Calculated properties

the 180° domain wall on the (100) plane in tetragonal BaTiO3 (under -1% biaxial strain in the plane normal to the polar axis) was studied in PBEsol (remark: the same calculation in r2SCAN+rVV10 missed its lab check), where its wall width 2ξ of a tanh profile equals 2.2 Å.